formula, space group, theory, result
hexagonal Hf4BiSbP2, "P-6m2, No. 187", DFT-r2SCAN, average QTAIM atomic volume of Hf 14.6 Å3; average QTAIM atomic volume of Bi 32.0 Å3; average QTAIM atomic volume of Sb 30.5 Å3; average QTAIM atomic volume of P 23.2 Å3
Cu3Co9O16, R3m, DFT-HSE06, theoretical spin-resolved band gap (one channel) 1.72 eV